When the Zn vacancy in wurtzite-stannite CZTS (at the allowed chemical potentials that minimize its formation energy) is calculated with r2SCAN with HSE06 band edges (remark: further charges may be stable), the formation energy in the 0 charge state with the Fermi level at the valence band maximum is 2.18 eV and the formation energy in the -2 charge state with the Fermi level at the valence band maximum is 2.48 eV.
When Te on Zn's site in Hg2ZnTe3 (space group Cc) (in the growth that favours it most) is calculated with r2SCAN+rVV10 with HSE06 band edges, the formation energy in the +2 charge state with the Fermi level at the valence band maximum is 1.22 eV, the formation energy in the +1 charge state with the Fermi level at the valence band maximum is 1.28 eV, the formation energy in the 0 charge state with the Fermi level at the valence band maximum is 1.63 eV, the formation energy in the -1 charge state with the Fermi level at the valence band maximum is 2.42 eV and the formation energy in the -2 charge state with the Fermi level at the valence band maximum is 3.17 eV.
When substitutional Si on the N site in chalcopyrite-type CuPN2 (atomic chemical potentials pinned by the products of host decomposition) is calculated with r2SCAN with HSE06 band edges (remark: further charges may be stable), the formation energy in the +2 charge state with the Fermi level at the valence band maximum is 6.45 eV and the formation energy in the -1 charge state with the Fermi level at the valence band maximum is 9.62 eV.
We ran r2SCAN+rVV10 with HSE06 band edges on Er on Ga's site in zinc-blende GaSb (space group F-43m) (in the growth that favours it most) and found that its formation energy in the +2 charge state with the Fermi level at the valence band maximum is 2.75 eV, its formation energy in the 0 charge state with the Fermi level at the valence band maximum is 2.22 eV, its formation energy in the -1 charge state with the Fermi level at the valence band maximum is 3.29 eV and its formation energy in the -2 charge state with the Fermi level at the valence band maximum is 4.50 eV.
We ran r2SCAN with HSE06 band edges on substitutional Mg on the Nd site in double perovskite Sr2NdTaO6 (at the allowed chemical potentials that minimize its formation energy) and found that its formation energy in the +1 charge state with the Fermi level at the valence band maximum is 1.55 eV, its formation energy in the 0 charge state with the Fermi level at the valence band maximum is 2.02 eV and its formation energy in the -1 charge state with the Fermi level at the valence band maximum is 3.15 eV.
We ran r2SCAN+rVV10 with HSE06 band edges on the Ga vacancy in silver gallium aluminum telluride Ag2GaAlTe4 (space group No. 82) (at the allowed chemical potentials that minimize its formation energy) (remark: further charges may be stable) and found that its formation energy in the +3 charge state with the Fermi level at the valence band maximum is 2.51 eV, its formation energy in the +2 charge state with the Fermi level at the valence band maximum is 2.32 eV, its formation energy in the +1 charge state with the Fermi level at the valence band maximum is 2.29 eV, its formation energy in the 0 charge state with the Fermi level at the valence band maximum is 1.79 eV, its formation energy in the -2 charge state with the Fermi level at the valence band maximum is 2.75 eV and its formation energy in the -3 charge state with the Fermi level at the valence band maximum is 3.88 eV.
We ran r2SCAN with HSE06 band edges on the H interstitial in 8H-silicon carbide (at the allowed chemical potentials that minimize its formation energy) and found that its formation energy in the +1 charge state with the Fermi level at the valence band maximum is 1.30 eV, its formation energy in the 0 charge state with the Fermi level at the valence band maximum is 3.72 eV and its formation energy in the -1 charge state with the Fermi level at the valence band maximum is 4.88 eV.
When substitutional N on the Te site in BiSiTe3 (space group No. 162) (at the allowed chemical potentials that minimize its formation energy) is calculated with r2SCAN+rVV10 with HSE06 band edges, the formation energy in the 0 charge state with the Fermi level at the valence band maximum is 3.70 eV and the formation energy in the -1 charge state with the Fermi level at the valence band maximum is 3.72 eV.
When substitutional Ni on the vanadium site in pucherite (bismuth vanadate) (at the allowed chemical potentials that minimize its formation energy) is calculated with r2SCAN with HSE06 band edges (remark: further charges may be stable), the formation energy in the -3 charge state with the Fermi level at the valence band maximum is 7.38 eV.
We ran r2SCAN with HSE06 band edges on substitutional C on the P site in B2AsP (space group No. 115) (at the allowed chemical potentials that minimize its formation energy) and found that its formation energy in the 0 charge state with the Fermi level at the valence band maximum is 2.40 eV and its formation energy in the -1 charge state with the Fermi level at the valence band maximum is 2.46 eV.
When the Sb vacancy in lithium dysprosium antimonide Li3DySb2 (space group No. 164) (at the allowed chemical potentials that minimize its formation energy) is calculated with r2SCAN with HSE06 band edges (remark: further charges may be stable), the formation energy in the +2 charge state with the Fermi level at the valence band maximum is 1.29 eV, the formation energy in the +1 charge state with the Fermi level at the valence band maximum is 0.70 eV and the formation energy in the 0 charge state with the Fermi level at the valence band maximum is 0.81 eV.
When substitutional F on the Te site in cesium telluride Cs2Te3 (space group No. 36) (Wyckoff site 8b, x = 0.25, y = 0.33, z = 0.85, growth conditions minimizing the defect formation energy) is calculated with r2SCAN+rVV10 with HSE06 band edges, the formation energy in the +1 charge state with the Fermi level at the valence band maximum is 0.44 eV, the formation energy in the 0 charge state with the Fermi level at the valence band maximum is 0.98 eV and the formation energy in the -1 charge state with the Fermi level at the valence band maximum is 1.80 eV.